First-principles data

Ba₂V₅O₉ [No. 123], no spin by DFT-PBE => theoretical band gap 0.00 eV
Fe₂MnGa [No. 63] by DFT-r2SCAN => density 7.75 g/cm³, energy above competing phases 31 meV/atom, cohesive energy 3.95 eV/atom, states at Fermi level 0.63 per eV per atom
TlFeO₃ [No. 62] by r2SCAN+U => largest altermagnetic splitting 0.18 eV, mean altermagnetic splitting 0.022 eV, lead of the best altermagnetic order over the best other 23.3 meV per magnetic atom
Pb₂ScPaO₆ [No. 146] by DFT-r2SCAN => volume 15.1 Å³ per atom
MgBeH₄ [No. 20] by r2SCANh => theoretical least direct gap 6.25 eV, density 1.00 g/cm³
neodymium oxide (Nd₂O₃) [No. 59] by DFT-r2SCAN (remark: 4f moments left out) => net magnetic moment 0.00 μB per atom
ThO(CN2) [C2/m] by DFT-r2SCAN => density 7.29 g/cm³, energy above competing phases 72 meV/atom, cohesive energy 6.88 eV/atom
MnPtZn [No. 62] by DFT-r2SCAN => largest atomic moment 3.96 μB, magnetisation 0.00 T, size of the spin polarisation at Fermi level 0.0 %, lead of parallel spins over the best other order -75 meV per magnetic atom